- NH2NH adsorbed on Ru(0001) precovered with 1.3 chd per nm², 1.59 nm² cell, chd: 1,3-cyclohexadiene: rev-vdW-DF2 (remark: the search may have missed a lower arrangement of the layer) shortest interfacial N–Ru bond, adsorbate N to surface Ru 2.11 Å, internal N-H bond length of the adsorbate 1.03 Å, N-N bond length of the adsorbed species 1.45 Å